First-principles data

With r²SCAN, we obtain for trigonal TiAgB (#164) an interband imaginary permittivity ε″ at 3 eV of 12 and an interband imaginary permittivity ε″ at 5 eV of 8.1.
Calculations on MnCoP (Pnma) with r²SCAN yield an interband imaginary permittivity ε″ at 0.5 eV of 28, an interband imaginary permittivity ε″ at 0.75 eV of 31, an interband imaginary permittivity ε″ at 1 eV of 32, an interband imaginary permittivity ε″ at 1.25 eV of 36, an interband imaginary permittivity ε″ at 1.5 eV of 31 and an interband imaginary permittivity ε″ at 2 eV of 22.
With r²SCAN, we obtain for BaIrN (P42/mmc) an interband imaginary permittivity ε″ at 3 eV of 7.6 and an interband imaginary permittivity ε″ at 5 eV of 3.9.
Calculations on CrRh2Pd (P4/mmm) with r²SCAN yield an interband imaginary permittivity ε″ at 0.5 eV of 144, an interband imaginary permittivity ε″ at 0.75 eV of 83, an interband imaginary permittivity ε″ at 1 eV of 67, an interband imaginary permittivity ε″ at 1.25 eV of 52, an interband imaginary permittivity ε″ at 1.5 eV of 40 and an interband imaginary permittivity ε″ at 2 eV of 28.
With r²SCAN, we obtain for SrLa2Sn2 (P4/mbm) an interband imaginary permittivity ε″ at 3 eV of 12 and an interband imaginary permittivity ε″ at 5 eV of 6.7.
With r²SCAN, we obtain for monoclinic NiSnAs (#14) an interband imaginary permittivity ε″ at 0.5 eV of 32, an interband imaginary permittivity ε″ at 0.75 eV of 39, an interband imaginary permittivity ε″ at 1 eV of 32, an interband imaginary permittivity ε″ at 1.25 eV of 34, an interband imaginary permittivity ε″ at 1.5 eV of 38 and an interband imaginary permittivity ε″ at 2 eV of 34.
Calculations on orthorhombic MgAu3 (#63) with r²SCAN yield an interband imaginary permittivity ε″ at 3 eV of 6.5 and an interband imaginary permittivity ε″ at 5 eV of 4.4.
With r²SCAN, we obtain for B2 ScCu (#221) an interband imaginary permittivity ε″ at 3 eV of 8.0 and an interband imaginary permittivity ε″ at 5 eV of 7.7.
Calculations on tetragonal Ba2CaAg2 (#127) with r²SCAN yield an interband imaginary permittivity ε″ at 0.5 eV of 66, an interband imaginary permittivity ε″ at 0.75 eV of 46, an interband imaginary permittivity ε″ at 1 eV of 35, an interband imaginary permittivity ε″ at 1.25 eV of 22, an interband imaginary permittivity ε″ at 1.5 eV of 15 and an interband imaginary permittivity ε″ at 2 eV of 7.1.
With r²SCAN, we obtain for Y3Ni7Al2 (R-3m) an interband imaginary permittivity ε″ at 3 eV of 11 and an interband imaginary permittivity ε″ at 5 eV of 6.7.
Calculations on tetragonal Y5Rh2Cu (#140) with r²SCAN yield an interband imaginary permittivity ε″ at 3 eV of 12 and an interband imaginary permittivity ε″ at 5 eV of 4.8.
With r²SCAN, we obtain for cubic NiIr2Te4 (#227) an interband imaginary permittivity ε″ at 3 eV of 14 and an interband imaginary permittivity ε″ at 5 eV of 9.5.